Calculated properties

formula  space group  experiment  functional  shear modulus [GPa]  Young's modulus E [GPa]  Poisson ratio  mass per unit volume [g/cm^3]  bulk modulus (K) [GPa]  universal anisotropy
Si₄Sr₃  Immm  -  r²SCAN  37.1  90.1  0.22  3.49  52.6  0.12
AuCo₂MnN  P4/mmm  -  r²SCAN  86.9  226  0.30  10.9  187  0.11
K₂O₇W₂  P2₁/c  -  r²SCAN  32.4  82.3  0.27  5.78  52.0  1.9
CaGe₂Pt  Immm  -  r²SCAN  45.6  119  0.30  8.02  99.0  0.82
Pb8Ti8O23  Pm  -  r²SCAN+U  37.0  92.9  0.26  7.68  20.5  18
W3Co3N  Fd-3m  -  r²SCAN  123  323  0.32  14.8  298  0.11
BaGaGe₂Zn  I-4m2  -  r²SCAN  31.4  79.2  0.26  6.19  55.1  0.54
CaGe₃Rh₆Si  P-6m2  -  r²SCAN  85.0  222  0.31  9.02  190  0.18
ScNiCuIn  F-43m  -  r²SCAN  53.0  138  0.31  7.51  120  0.95
GaLa₃OS₅  Pnma  -  r²SCAN  41.4  105  0.27  5.00  75.2  0.06
TiSnF6  C2/c  -  r²SCAN  15.5  34.9  0.13  3.96  14.8  4.8
AlLa₄Zn₃  R-3m  -  r²SCAN  25.6  65.3  0.27  6.03  48.2  1.1
Na₂CoU₂(C₂O₄)₆·4H₂O  P-1  -  r²SCAN+U  19.9  51.7  0.30  3.35  40.3  1.7
C₆H₆BBrO₂  P-1  -  r²SCAN+rVV10  6.3  16.3  0.30  1.91  11.4  4.0
BaPdInGe2  I4mm  -  r²SCAN  31.8  82.4  0.30  7.07  67.8  0.08
Ba₂InO₆Zr  Fm-3m  -  r²SCAN  68.0  174  0.28  6.35  130  0.13
AlCdCuTe₃  Cm  -  r²SCAN+rVV10  21.0  55.6  0.32  5.52  52.1  0.79
Pd2AuF8  C2/m  -  r²SCAN  15.9  42.3  0.33  5.93  37.8  4.2
Al₃Hf₄  P6/mmm  density = 9.844 g/cm³ (X-ray)  r²SCAN  98.5  233  0.18  9.90  122  0.05
Ag2CuAsO4  P1  -  r²SCAN  20.6  56.7  0.38  6.44  71.7  1.7
MoO₆ScSr₂  C2/m  -  r²SCAN+U  55.1  148  0.35  5.30  161  3.1
LiPt  P-6m2  -  r²SCAN  55.6  145  0.31  12.3  118  2.1
AlBaSi  P6₃/mmc  -  r²SCAN  40.7  96.9  0.19  3.82  50.8  0.14
ordered La₃SiTe₁.₅S₀.₅  C2/m  -  r²SCAN+rVV10  34.9  88.4  0.26  5.77  62.5  1.6